We ran WC on Zr5Nb3Pd2 [Amm2] (remark: doubtful: it includes the strain energy of another functional's geometry) and found that its mixing energy relative to Nb4Pd and Zr4Pd in the Fmmm structure is 100.9 meV per atom.